Q: What does r2SCAN give for CuGeO2 (space group No. 129) (P = 5 GPa)?
A: The density of states within about 0.2 eV of the Fermi energy is 0.281 states/eV per atom.

Q: What does PBE give for a 2D form of FeMnPBr (remark: doubtful)?
A: The WF is 5.15 eV.

Task: estimate the PET-OMat-S (machine-learned potential) result for Zn3Cu3P4 (space group No. 215) (remark: without LO-TO splitting).
Answer: maximum zone-center phonon frequency (no LO-TO splitting) 327 1/cm

Q: What does r2SCAN give for a 2D form of GaSbSeTe2 (remark: doubtful)?
A: The VBM depth below vacuum is 5.40 eV.

Q: What does r2SCAN give for Na4Cl3Br (space group I4/mmm) (remark: doubtful: it includes the strain energy of another functional's geometry)?
A: The ΔEf is -2.04 eV per atom.

Task: estimate the rVV10 result for In4Sb3N (space group P-43m).
Answer: density of states within about 0.2 eV of the Fermi energy 0.445 states/eV per atom

Task: estimate the PBE result for ZnPbSSe (space group No. 25).
Answer: calculated Eg 0.56 eV

Task: estimate the PBEsol result for Au3CoTh2 (space group No. 187).
Answer: ΔEf -0.45 eV per atom